crystal	symmetry	system	functional	remark	result	expt.
CsK3Cl2I2	I4/mmm	-	PBEsol	-	average high-frequency dielectric constant 2.658; mean long-wavelength refractive index 1.630; optical birefringence (extraordinary minus ordinary) -0.003	-
tetragonal SnSi<sub>2</sub> (100)	I4<sub>1</sub>/amd, #141	H-passivated thin film, t = 4.1 Å	PBEsol	-	conduction band minimum below the vacuum level 3.48 eV	-
trigonal Ta<sub>3</sub>Nb<sub>3</sub>CN<sub>2</sub>	P3, #143	-	PET-MAD-S 1.6 (machine-learned potential)	-	G<sub>H</sub> 101.9 GPa; polycrystalline Young's modulus (Hill) 266.0 GPa; ω<sub>max</sub>(Γ) of the simulation cell 613.8 1/cm; excess enthalpy over a mechanical mixture of P31m TaNbN and P31m TaNbC -15.55 meV atom⁻¹; Poisson's ratio (Voigt–Reuss–Hill average) 0.305; longitudinal sound velocity v<sub>l</sub> (polycrystalline) 5.566 km/s	-
rhombohedral CdZn<sub>4</sub>S<sub>4</sub>Te	R3m, #160	-	MACE-MPA-0 (machine-learned potential)	-	elastic stiffness c44 18.02 GPa; Poisson's ratio (Voigt–Reuss–Hill average) 0.322; longitudinal sound velocity v<sub>l</sub> (polycrystalline) 4.287 km/s; transverse elastic wave velocity in the polycrystal 2.196 km/s; elastic Debye temperature θ<sub>D</sub> 257.0 K	-
orthorhombic Sc<sub>2</sub>In<sub>4</sub>AlGaN<sub>8</sub>	Amm2, #38	-	PBE	doubtful: the cells may differ in a second way, such as a distortion that only some of them made, so their differences needn't come from the stated change	D<sub>calc</sub> 6.588 g cm⁻³; mean NN distance 2.189 Å; lattice parameter a 4.556 Å; cell length b 6.477 Å; cell parameter along the c axis 12.95 Å; average nearest-neighbor distance around Ga (CN = 6) 2.334 Å	-
rhombohedral Sc<sub>2</sub>O<sub>3</sub>	R-3c, #167	Pb incorporated on the Sc sublattice (Pb<sub>Sc</sub>), 25% Pb substitution	PBE	-	lattice parameter a 5.527 Å; cell parameter along the c axis 14.64 Å; ⟨d⟩ from the doped site to its 6 NNs 2.429 Å; ΔV<sub>atom</sub>/V<sub>atom</sub> 8.605 %	-
PbI<sub>2</sub>	-	Bi incorporated on the Pb sublattice (Bi<sub>Pb</sub>) in a sheet, 1-in-12 replacement	PET-OMat-S (machine-learned potential)	-	ΔE<sub>sub</sub> 1.13 eV	-
MgFeF4	Cmmm	(100) surface, 6.7 Å film	PBEsol	-	max. atomic spin moment m<sub>s</sub> 3.316 μ_B	-
rhombohedral Sn<sub>4</sub>GeSeTe<sub>4</sub>	R3m, #160	-	HSE06	-	computed electronic band gap 0.51 eV	-
orthorhombic Y<sub>2</sub>PF<sub>3</sub>	Cmmm, #65	Si incorporated on the P sublattice (Si<sub>P</sub>), 1-in-4 replacement	r2SCAN	-	lattice parameter a 7.971 Å; cell length b 8.613 Å; cell parameter along the c axis 4.260 Å; ⟨d⟩ from the doped site to its 4 NNs 2.853 Å; ΔV<sub>atom</sub>/V<sub>atom</sub> 2.040 %	-
monoclinic Sr<sub>3</sub>Zn<sub>4</sub>Sb<sub>4</sub>	C2/m, #12	neutral Zn-site vacancy (V<sub>Zn</sub>), 33-atom host supercell, chemical potentials taken from the elemental phases	PBE	doubtful: it includes the strain energy of another functional's geometry	defect formation enthalpy ΔH<sub>f</sub> -0.69 eV	-
monoclinic SiSe<sub>2</sub>	C2/c, #15	-	r2SCAN+D4	-	computed widest band gap in the vicinity of the Fermi level 2.053 eV; computed HOMO-LUMO energy gap ΔE<sub>HL</sub> 2.053 eV	SiSe2 (phase not stated): band gap = 2.4 eV